C18H12N4 in P-1, at 1.5 GPa by HSE06+D3 -> theoretical smallest direct gap 2.162 eV